Calculated properties

According to r²SCAN+D3(BJ), a sheet of LiOH (space group P4/nmm) (4 layers) (remark: doubtful) has an average interlayer distance d of 4.144 Å.
According to PBE+D3(BJ), monoclinic W3S4Se2 (space group Cm) has an average interlayer distance d of 6.167 Å.
At the PBE+D3(BJ) level, monoclinic ScNbP2Br2 (space group Pm) shows an average interlayer distance d of 5.743 Å.
At the PBE+D3(BJ) level, monoclinic HfZrSe4 (space group C2/m) shows an average interlayer distance d of 6.052 Å.
At the rVV10 level, WMoO6 (space group Pm) shows an average interlayer distance d of 7.090 Å.
According to PBE+D3(BJ), MoSSe (space group Cm) has an average interlayer distance d of 6.209 Å.
According to PBE+D3(BJ), monoclinic HfVS4 (space group P2/m) has an average interlayer distance d of 5.586 Å.
According to rev-vdW-DF2, monoclinic Ni2P2As3F3 (space group Cm) has an average interlayer distance d of 6.555 Å.